Simulation summary

With HSE06 + SOC, we obtain for holes in monoclinic TiGeO$_4$ in P2$_1$/c, no. 14 a Seebeck coefficient at 900 K and a carrier concentration of 1e+18 cm⁻³ of 699 uV/K, a Seebeck coefficient at 900 K and a carrier concentration of 1e+19 cm⁻³ of 501 uV/K, a Seebeck coefficient at 900 K and a carrier concentration of 1e+20 cm⁻³ of 305 uV/K and a Seebeck coefficient at 900 K and a carrier concentration of 1e+21 cm⁻³ of 130 uV/K. With HSE06 + SOC, we obtain for conduction-band electrons in trigonal Sr$_3$Se$_2$S in P$\bar{3}$m1, no. 164 a Seebeck coefficient at 900 K and a carrier concentration of 1e+18 cm⁻³ of -632 uV/K, a Seebeck coefficient at 900 K and a carrier concentration of 1e+19 cm⁻³ of -434 uV/K, a Seebeck coefficient at 900 K and a carrier concentration of 1e+20 cm⁻³ of -242 uV/K and a Seebeck coefficient at 900 K and a carrier concentration of 1e+21 cm⁻³ of -83 uV/K. Calculations on holes in monoclinic GaAl$_2$Te$_3$ in C2/m, no. 12 with r²SCAN + SOC yield a Seebeck coefficient at 900 K and a carrier concentration of 1e+18 cm⁻³ of 643 uV/K, a Seebeck coefficient at 900 K and a carrier concentration of 1e+19 cm⁻³ of 445 uV/K, a Seebeck coefficient at 900 K and a carrier concentration of 1e+20 cm⁻³ of 251 uV/K and a Seebeck coefficient at 900 K and a carrier concentration of 1e+21 cm⁻³ of 87 uV/K. Calculations on electrons in AgMgF3 in R-3c with r²SCAN + SOC yield a Seebeck coefficient at 900 K and a carrier concentration of 1e+18 cm⁻³ of -544 uV/K, a Seebeck coefficient at 900 K and a carrier concentration of 1e+19 cm⁻³ of -348 uV/K and a Seebeck coefficient at 900 K and a carrier concentration of 1e+20 cm⁻³ of -164 uV/K.